DFT results

compound; space group; method; result
Ba₂Ca₃Pt₂; C2/m; r2SCAN; "electric field gradient (EFG) Vzz at barium nuclei -6.43 ×10²¹ V/m²; asymmetry parameter of the electric field gradient at Ba 0.53; abs(CQ) for Ba 36.7 MHz; highest Ba NQR frequency 19.2 MHz"
C₄H₄Ag₂O₄S; P2₁/c; r²SCAN+rVV10 shifted to the HSE06 gap; "zero-frequency electronic refractive index 1.89; high-frequency dielectric constant 3.56; refractive index at a wavelength of 589 nm 1.93; optical birefringence (λ → ∞) 0.145; optical birefringence at 589 nm 0.155; Vd 32"